{"formula": "Y3Rh2Sn", "sg": "P4/mmm", "case": "(110) surface, 9.5 Å film", "xc": "HSE", "work function φ [eV]": 3.52}
{"formula": "NaLi₂Nb₃Rh₃In₃", "sg": "No. 44", "xc": "LDA", "remark": "doubtful: it includes the strain energy of another functional's geometry", "excess enthalpy over a mechanical mixture of F4̄3m LiNbRhIn and F4̄3m NaNbRhIn [meV per atom]": 4.962}
{"formula": "intermetallic Ba₄CaZn", "case": "film with its surfaces parallel to the (101) planes, thickness t ≈ 8 Å (ordered-cell indices)", "xc": "PBEsol+D3(BJ)", "density of electronic states g(E) within roughly 0.2 eV on either side of the Fermi level [states/eV per atom]": 1.790}
{"formula": "GeSi₅C₆", "sg": "No. 8", "case": "Al substituting for Si (site 4 of 5), Al doping level: 4%", "xc": "rVV10", "density of electronic states g(E) within roughly 0.4 eV on either side of the Fermi level [states/eV per atom]": 0.077}
{"formula": "intermetallic Pt₂AgGa₂", "sg": "No. 127", "case": "neutral antisite Pt on the Ag sublattice, 30 atoms per supercell", "xc": "mBEEF", "density of electronic states g(E) within roughly 0.4 eV on either side of the Fermi level [states/eV per atom]": 0.222}
{"formula": "IrSbTe (0 0 1)", "sg": "No. 198", "case": "6.4-Å-thick slab", "xc": "HSE", "ionisation energy [eV]": 5.10}
{"formula": "intermetallic Ir₂PdSn₄", "sg": "No. 166", "case": "Zn substituting for Sn (6-fold site), 1 in every 16 substituted", "xc": "r²SCAN", "ΔE_sub [eV]": 0.92}
{"formula": "KGeF₃", "sg": "No. 11", "xc": "LDA", "remark": "doubtful", "CBM effective mass [m₀]": 1.34}